Computed values

r²SCAN+rVV10//rev-vdW-DF2 gives the reaction Ir(C2H4)2(Cp)* → Ir(C2H4)(Cp)* + C2H4* on Ir(211) precovered with 5.5 H per nm² (1.82 nm² cell) (remark: the same calculation in rev-vdW-DF2 missed its lab check on clean surfaces' barriers; the clean surface was searched harder than the layer; the clean surface's value is doubtful) an ETS(covered) − ETS(clean), both relative to the gas phase of 1.96 eV.
DFT-HSE06 predicts that a complex of titanium incorporated on the silicon sublattice and gallium incorporated on the silicon sublattice in 4H-silicon carbide (4H polytype, charge 0, spin 1/2, on the hexagonal site of Si and the quasi-cubic site of Si, about Cs symmetry, nucleus: Ga with 4 C at 1.98 to 2.05 Å, part of the defect, 2.02 Å from the atom with the most spin) (remark: probably depends on the cell's size; the isotropic part lacks core polarization) has a smallest-magnitude principal value of the ⁶⁹Ga hyperfine tensor of -83.2 MHz, an intermediate-magnitude principal value of the ⁶⁹Ga hyperfine tensor of -159 MHz and a largest-magnitude principal value of the ⁶⁹Ga hyperfine tensor of -161 MHz.
DFT-r2SCAN predicts that a Ga atom (bonded to 4 O; 2.78 Å from the defect) at interstitial H (charge -1; as a hydroxyl; nearest metals Ga at 2.6 Å, Ga at 2.6 Å, Ga at 2.8 Å, Ga at 3.4 Å and Zn at 3.4 Å) in amorphous In-Ga-Zn oxide (In:Ga:Zn = 2:3:1) (remark: such values missed their lab check; a learned potential made the glass; it may ionize in a larger cell; metals trap two of the electrons, and in HSE06 such forms are almost never as stable as charge +1) has a ⁷¹Ga quadrupolar coupling constant C_Q of 15.1 MHz and a quadrupole asymmetry parameter η of 0.64.
DFT-HSE06 gives Al on Pb's site in galena (PbS) (space group Fm-3m) a nearest-neighbour Al–S distance, charge state +1 of 2.28 angstrom and a distance of the Al atom from the lattice site, charge +1 of 0.66 angstrom.
DFT-PBEsol gives Re diffusion in bulk hcp Ru (remark: the same calculation in r2SCAN missed its lab check) a migration energy of the Re–vacancy pair on Ru sites of 2.54 eV.
ωB97M-V//r²SCAN+rVV10 gives the reaction Cu(NMe3)* + Cl* → Cu vacancy + CuCl(NMe3)(g) at a top Cu atom (originally bonded to 3 Cl) on CuCl (110) surface (1.60 nm² cell) (remark: not checked against measurements; the whole slab distorted, so it may not be the real surface) an etch product desorption energy of 1.80 eV.
rev-vdW-DF2 gives the band of the bend of OH bonded to two Al (mixed with the bend of CH bonded to two C; the 4th highest in wavenumber of 4 such; one mode per cell) at the reacting site after the step O-H* + Hf(MeCp)2Me(OMe) → O-Hf(MeCp)2(OMe)* + CH4 on α-Al2O3(0001) (hydroxylated, bridging OH: 15.3 nm⁻²) (1.4 nm² cell) (remark: not checked against measurements; the product may have lower forms; less sure, as it couples to atoms that were held) an IR intensity per cell from the dynamic dipole normal to the surface of 1.8 km/mol.
DFT-r2SCAN predicts that C diffusion along the Σ5 (210)[001] symmetric tilt grain boundary in bcc W (remark: this method missed its lab check; may depend on the cell's width) has a C_i migration barrier, [001] direction of 1.13 eV.
HSE06//r²SCAN+rVV10 predicts that a slab of AlN(0001) passivated with OH on ¾ of its uppermost Al atoms and H2O on the remaining ¼, at an added HCl coverage of 2.0 per nm² (1.00 nm² cell) (remark: a rebuilt layer, which a real surface needn't reach; the polar slab has an unscreened field; the starting surface has a lower form) has a VBM of the upper half of the slab vs. vacuum of -8.11 eV and a vacuum-referenced CBM projected on the upper half of the slab of -2.80 eV.
r²SCAN+rVV10 predicts that the etch step (*O)SiF3 + CHF3(g) → *OCHF2 + SiF4(g) (CHF3 breaking the last Si-O back bond; once the site has reacted with 2 HF) on OH-functionalized amorphous SiO2 at 4.1 OH/nm² (at the Si that starts bonded to F at 1.56, F at 1.57, F at 1.57 and O at 1.60 Å, whose 1.60 Å bond breaks, 1.45 nm² cell) (remark: one patch of a glass that a learned potential made; one site of one small amorphous model; the surface is metastable, as it has a lower form) has a zero-point energy correction to the adsorption energy prior to reaction of 0.03 eV and a zero-point contribution to ΔE_rxn from separated reactants to separated products of 0.00 eV.
HSE06 on r²SCAN geometries predicts that an O atom (bonded to 2 In and 2 Ga; to 1 In and 2 Ga without the defect; 3.77 Å from the defect) at an O vacancy holding two H (charge 0; as two H on metals; the missing O was bonded to 2 In and 2 Zn; nearest metals In at 2.1 Å, Zn at 2.3 Å, In at 2.4 Å, Zn at 2.6 Å and Zn at 3.7 Å) in amorphous In-Ga-Zn-O (In:Ga:Zn = 5:1:3) (remark: such values missed their lab check; a learned potential made the glass) has a ¹⁷O QCC (C_Q) of 4.38 MHz.
RPBE on r²SCAN geometries gives Au migration by the vacancy mechanism in Ti2AlC (space group P63/mmc) (on Al's site, paired with a vacancy of Al) (remark: not checked against measurements; activation energies built on it missed their lab check) a migration barrier within the (001) plane of 0.88 eV and an energy of the highest solute–vacancy exchange transition state above the lowest-energy solute–vacancy pair of 0.28 eV.
rev-vdW-DF2 gives the band of the antisymmetric N-H stretch of hydrogen-bonded NH2 bonded to Si (one mode per cell) at the reacting site before the step N-H* + SiMe3(NMe2) → N-SiMe3* + HNMe2 on NH2/NH-terminated amorphous Si3N4 (4.3 NH2/nm², 4.3 NH/nm²) (1.2 nm² cell) (remark: such values missed their lab check in r2SCAN+rVV10; one small patch, and a learned potential made the glass) a harmonic vibrational wavenumber ν̃ of 3533 cm-1.
rev-vdW-DF2 predicts that the saddle-point configuration for an inward N hop at the (Al,Ni)-terminated NiAl(110) surface (the most weakly bound atom of an adsorbed layer of 10.0 N atoms/nm² (7 per cell), with the others left on the surface, between its most stable site up to 2.15 Å deep and that 2.15 to 4.3 Å deep) (remark: the layer reconstructs the surface, and other reconstructions may be lower) has a frozen-host vibration frequency of the nitrogen atom for the softer of its two modes transverse to the path of 548 cm-1 and a larger of the two nitrogen normal-mode frequencies transverse to the reaction path with the host immobilized of 677 cm-1.
RPBE on r²SCAN geometries gives iron diffusing by the vacancy mechanism in hafnium monocarbide (HfC) (space group No. 225) (on C's site, paired with a vacancy of C) (remark: not checked against measurements; activation energies built on it missed their lab check) a migration barrier in all three dimensions of 2.34 eV and an energy of the highest solute–vacancy exchange transition state above the lowest-energy solute–vacancy pair of 0.40 eV.
LAK on r²SCAN geometries gives an O atom (bonded to 1 In and 3 Zn; to 1 In and 2 Zn without the defect; 3.88 Å from the defect) at an O vacancy (charge +2; the missing O was bonded to 1 In and 2 Zn; nearest metals Zn at 2.0 Å, Zn at 2.4 Å, In at 2.7 Å, Ga at 3.1 Å and Ga at 3.5 Å) in amorphous In-Ga-Zn-O (In:Ga:Zn = 1:1:2) (remark: such values missed their lab check; a learned potential made the glass) a ¹⁷O QCC (C_Q) of -3.63 MHz.